Computed values

ZnTe in F-43m, +2.4% uniaxial strain along [001]
functional: DFT-r2SCAN
crystal density: 5.573 g/cc
average nearest-neighbor distance ⟨d_NN⟩: 2.654 Å
shortest Te–neighbor distance in the first coordination shell: 2.654 Å
longest Te–X distance (X = first-shell neighbor): 2.654 Å
⟨ε_⊥⟩: -0.824 %
measured: unstrained ZnTe (F-43m): density 5.7 g/cm³ (300 K)

NaLi2N in I-4m2
functional: DFT-PBEsol
crystal density: 1.512 g/cc
average nearest-neighbor distance ⟨d_NN⟩: 2.058 Å
lattice parameter a: 3.694 Å
c-axis length: 8.188 Å
average first-shell bond length around the Li site: 1.905 Å

CdGa4Bi4O in R3m
functional: DFT-r2SCAN
crystal density: 7.156 g/cc
average nearest-neighbor distance ⟨d_NN⟩: 2.524 Å
lattice parameter a: 4.390 Å
c-axis length: 51.85 Å
average first-shell bond length around the O site: 1.842 Å

TaZr₂TiN₂ in No. 38
functional: DFT-r2SCAN
crystal density: 8.416 g/cc
average nearest-neighbor distance ⟨d_NN⟩: 2.152 Å
lattice parameter a: 3.172 Å
unit-cell parameter b: 7.713 Å
c-axis length: 7.086 Å
mean Ta-site bond distance (CN = 3): 2.167 Å

HfTaN₂ in No. 141
functional: DFT-r2SCAN
crystal density: 14.53 g/cc
average nearest-neighbor distance ⟨d_NN⟩: 2.224 Å
lattice parameter a: 4.460 Å
c-axis length: 8.906 Å
mean Ta-site bond distance (CN = 6): 2.228 Å

Pb₂NiF₆ in No. 147
functional: rVV10
crystal density: 7.811 g/cc
average nearest-neighbor distance ⟨d_NN⟩: 2.160 Å
lattice parameter a: 5.851 Å
c-axis length: 4.210 Å
mean Pb-site bond distance (CN = 9): 2.638 Å

ordered Ti₄Zn₀.₅Cd₀.₅ in No. 65
functional: DFT-r2SCAN
crystal density: 5.418 g/cc
average nearest-neighbor distance ⟨d_NN⟩: 2.875 Å
lattice parameter a: 4.066 Å
unit-cell parameter b: 20.79 Å
c-axis length: 4.066 Å
average nearest-neighbor distance around Zn (CN = 12): 2.910 Å

CsYMgSe₃ in No. 63
functional: DFT-r2SCAN
crystal density: 4.194 g/cc
average nearest-neighbor distance ⟨d_NN⟩: 2.789 Å
lattice parameter a: 4.256 Å
unit-cell parameter b: 16.06 Å
c-axis length: 11.19 Å
average nearest-neighbor distance around Mg (CN = 4): 2.558 Å

CaBiPO₆ in No. 149
functional: DFT-r2SCAN
crystal density: 5.617 g/cc
average nearest-neighbor distance ⟨d_NN⟩: 1.844 Å
lattice parameter a: 5.079 Å
c-axis length: 4.977 Å
mean Ca-site bond distance (CN = 6): 2.397 Å

NbSi₂C₃ in No. 186
functional: DFT-r2SCAN
crystal density: 4.404 g/cc
average nearest-neighbor distance ⟨d_NN⟩: 1.929 Å
lattice parameter a: 3.156 Å
c-axis length: 16.18 Å
mean Nb-site bond distance (CN = 4): 2.079 Å

HfWSi₂C₄ in No. 156
functional: DFT-r2SCAN
crystal density: 7.891 g/cc
average nearest-neighbor distance ⟨d_NN⟩: 1.952 Å
lattice parameter a: 3.206 Å
c-axis length: 11.03 Å
mean Hf-site bond distance (CN = 4): 2.133 Å

MgAlInSe₄ in No. 74
functional: DFT-r2SCAN
crystal density: 4.743 g/cc
average nearest-neighbor distance ⟨d_NN⟩: 2.594 Å
lattice parameter a: 7.736 Å
unit-cell parameter b: 7.865 Å
c-axis length: 11.09 Å
average nearest-neighbor distance around Al (CN = 6): 2.597 Å

TlScCdF₆ in No. 149
functional: DFT-HSE06
crystal density: 4.567 g/cc
average nearest-neighbor distance ⟨d_NN⟩: 2.146 Å
lattice parameter a: 5.829 Å
mean Tl-site bond distance (CN = 6): 2.879 Å

ordered In₀.₅Al₀.₅P₀.₂₅Sb₀.₇₅ in No. 156
functional: DFT-r2SCAN
crystal density: 4.739 g/cc
average nearest-neighbor distance ⟨d_NN⟩: 2.623 Å
lattice parameter a: 4.362 Å
c-axis length: 14.46 Å
mean Sb-site bond distance (CN = 4): 2.739 Å

AlLaCu in P4/nmm
functional: DFT-r2SCAN
crystal density: 5.984 g/cc
average nearest-neighbor distance ⟨d_NN⟩: 2.745 Å
lattice parameter a: 4.231 Å
c-axis length: 7.114 Å
mean Al-site bond distance (CN = 8): 2.758 Å

ordered Cs₀.₅Rb₀.₅Cu₂VS₄ in No. 6
functional: DFT-HSE06
crystal density: 3.523 g/cc
average nearest-neighbor distance ⟨d_NN⟩: 2.363 Å
lattice parameter a: 5.456 Å
unit-cell parameter b: 7.582 Å
c-axis length: 9.821 Å
conventional unit cell angle β: 105.5 °

Hf2VSe4Te2 in P3m1
functional: r²SCAN+D3(BJ)
crystal density: 7.043 g/cc
average nearest-neighbor distance ⟨d_NN⟩: 2.659 Å
lattice parameter a: 3.737 Å
c-axis length: 19.09 Å
mean V-site bond distance (CN = 6): 2.646 Å

Yb₂AgRu₃Si₄ in No. 21
functional: DFT-r2SCAN
crystal density: 8.564 g/cc
average nearest-neighbor distance ⟨d_NN⟩: 2.505 Å
lattice parameter a: 5.824 Å
unit-cell parameter b: 9.944 Å
c-axis length: 5.823 Å
average nearest-neighbor distance around Ru (CN = 4): 2.377 Å

PbHg₂TeSSe in No. 4
functional: DFT-PBEsol
crystal density: 7.652 g/cc
average nearest-neighbor distance ⟨d_NN⟩: 2.653 Å
lattice parameter a: 6.992 Å
unit-cell parameter b: 6.979 Å
c-axis length: 8.282 Å
conventional unit cell angle β: 114.5 °

ScLiSe2 in P-3m1
functional: DFT-HSE06
crystal density: 4.241 g/cc
average nearest-neighbor distance ⟨d_NN⟩: 2.724 Å
lattice parameter a: 3.818 Å
c-axis length: 6.507 Å
mean Li-site bond distance (CN = 6): 2.773 Å

VIn3O4Cl4 in Fmm2
functional: r²SCAN+D3(BJ)
crystal density: 4.451 g/cc
average nearest-neighbor distance ⟨d_NN⟩: 2.197 Å
lattice parameter a: 6.986 Å
unit-cell parameter b: 7.952 Å
c-axis length: 16.15 Å
mean In-site bond distance (CN = 4): 2.181 Å

LuSeF in No. 63
functional: DFT-PBEsol
crystal density: 7.501 g/cc
average nearest-neighbor distance ⟨d_NN⟩: 2.395 Å
lattice parameter a: 5.455 Å
unit-cell parameter b: 11.12 Å
c-axis length: 3.983 Å
mean Lu-site bond distance (CN = 3): 2.248 Å

Mg₄BiAsN₆ in No. 8
functional: DFT-r2SCAN
crystal density: 4.877 g/cc
average nearest-neighbor distance ⟨d_NN⟩: 1.950 Å
lattice parameter a: 5.865 Å
unit-cell parameter b: 10.16 Å
c-axis length: 5.315 Å
conventional unit cell angle β: 90.32 °

CdMg3ZnSTe4 in Cm
functional: DFT-HSE06
crystal density: 4.279 g/cc
average nearest-neighbor distance ⟨d_NN⟩: 2.619 Å
lattice parameter a: 23.03 Å
unit-cell parameter b: 4.430 Å
c-axis length: 6.265 Å
conventional unit cell angle β: 105.6 °